crystal & functional & distance to the nearest Al atom at the step's foot [angstrom] & magnitude of the Hirshfeld-partitioned spin moment at the step foot [Bohr magnetons] \\
\hline
single adatom of Zn at a step of type A (square microfacet) on Al(111) & r2SCAN+rVV10 & 2.59 & 0.00 \\